Simulation summary

- intermetallic TiNb in Fd3̄m: r2SCAN meta-GGA volume 17.5 Å³ per atom
- Ga₂NP in R3m, +1% uniaxial strain parallel to [11̄00]: PET-MAD-S 1.6 (machine-learned potential) volume 15.7 Å³ per atom
- intermetallic TiNb₅ in C2/m: HSE06 hybrid DFT lowest optical phonon at the zone centre (negative if imaginary) 108.8 cm⁻¹
- Ga₄BAs₃Sb₂ in R3m: HISS calculated band gap 0.00 eV
- LaPdCu2 in R3m: r2SCAN meta-GGA density 7.994 g/cm³, mean distance to the nearest neighbour 2.627 Å, lattice constant a 4.264 Å, lattice constant c 14.74 Å, mean distance from the Pd site to its 10 nearest neighbours 2.808 Å
- intermetallic TaVCu₆Zn₄ in I4/mmm, sheared by +2.4% between the [110] and [001] axes: GGA-PBEsol (remark: without LO-TO splitting) highest zone-center phonon frequency 283 cm⁻¹
- BaMg₂SeS₂ in Immm, +3% uniaxial strain parallel to [001]: HISS calculated band gap 3.06 eV
- lithium niobium oxide LiNbO₂ in P6₃/mmc, +3% uniaxial strain parallel to [112̄0]: HSE06 hybrid DFT calculated smallest direct gap 2.064 eV
- La3Ge in I4/mmm: BEEF-vdW volume 29.9 Å³ per atom
- sodium indium selenide NaInSe₂ in I4̄2d: HSE06 hybrid DFT calculated smallest direct gap 2.408 eV
- CGe₂Pb₃Si₂ in Cm: GGA-PBEsol density of states within about 0.4 eV of the Fermi level 0.171 states/eV per atom, highest zone-centre vibration of the computed cell 681.9 cm⁻¹, energy of mixing from CGe2Si5 and CGe2Pb5 in the I-42m structure 125.6 meV/atom
- intermetallic Hf₂ZrIn₉ in Fmmm: r2SCAN meta-GGA density of states within about 0.4 eV of the Fermi level 0.340 states/eV per atom, highest zone-centre vibration of the computed cell 193.9 cm⁻¹, energy of mixing from ZrIn3 and HfIn3 in the I4/mmm structure -0.306 meV/atom
- bismuth scandium aluminum oxide Bi₂ScAlO₆ in R3: rSCAN formation energy -2.47 eV per atom
- ordered Cd₀.₇₅Zn₀.₂₅S₀.₅Te₀.₅ in P3m1: LAK mean electron effective mass 0.16 electron masses
- Sr₂AsI in R3̄m: HSE06 hybrid DFT volume 36.3 Å³ per atom
- Hf2TiGeO8 in Cmm2: PET-OMat-S (machine-learned potential) volume 11.5 Å³ per atom
- V2Os in P-3m1: r²SCAN-L density of states within about 0.2 eV of the Fermi level 0.557 states/eV per atom
- SrRuTeO₆ in P312: MACE-MPA-0+D3(BJ) (machine-learned potential) volume 14.4 Å³ per atom
- potassium gold telluride KAuTe₂ in P4/mbm: r2SCAN meta-GGA formation energy -0.62 eV per atom
- Zr4C2TeSe in P-6m2: r2SCAN meta-GGA volume 17.4 Å³ per atom
- lead bismuth sulfide Pb₃Bi₂S₆ in R3̄m: DD-r²SCANH+SOC calculated band gap 0.67 eV
- scandium indium nitride Sc₂InN₃ in P3̄m1: WC calculated smallest direct gap 2.045 eV
- cesium calcium bromide CsCaBr₃ in P4/mbm: GGA-PBEsol formation energy -2.13 eV per atom
- CaBi2O6 in P-31m: r2SCAN meta-GGA volume 14.7 Å³ per atom
- intermetallic CaZnSn in C2/m: GGA-PBEsol calculated band gap 0.00 eV
- intermetallic MnCo₂Sn in Fm3̄m, +3% biaxial strain parallel to (001), zero out-of-plane strain: DFT-LDA net magnetic moment 1.25 μB per atom [experiment: unstrained MnCo2Sn (L2_1 Heusler, Fm-3m): saturation moment per atom = 1.25 μB (magnetic measurements)]
- Zr4CdGa in I422, -1% uniaxial strain along [110]: r2SCAN meta-GGA lattice constant a 6.902 Å, lattice constant c 5.383 Å, density 7.085 g/cm³, mean distance to the nearest neighbour 2.847 Å, shortest distance from Ga to its first shell of neighbours 2.691 Å, longest distance from Ga to its first shell of neighbours 2.959 Å
- Sc6AsPS4 in C2/m: PET-MAD-S 1.6 (machine-learned potential) lowest optical phonon at the zone centre (negative if imaginary) 124.1 cm⁻¹
- BiCuO2 in P63/mmc: GGA-PBEsol shear modulus (Hill average) 18.56 GPa, Young's modulus (Hill average) 52.64 GPa, elastic constant C11 135.2 GPa, elastic constant C12 71.11 GPa, elastic constant C13 97.05 GPa
- barium platinum copper antimonide Ba₂PtCuSb₂ in P6̄m2: mBEEF formation energy -0.98 eV per atom
- lanthanum titanium gallium germanide LaTiGaGe₂ in I4̄m2: GGA-PBEsol lowest optical phonon at the zone centre (negative if imaginary) 105.7 cm⁻¹
- In₅AlSb₃As₃ in P3m1: PET-OMat-S (machine-learned potential) lowest optical phonon at the zone centre (negative if imaginary) 23.14 cm⁻¹, mean lattice thermal conductivity at 300 K 5.140 W/(m K), lattice thermal conductivity across the c axis at 300 K 5.603 W/(m K), lattice thermal conductivity along the c axis at 300 K 4.216 W/(m K), mean lattice thermal conductivity at 300 K with a single isotope of each element 5.152 W/(m K)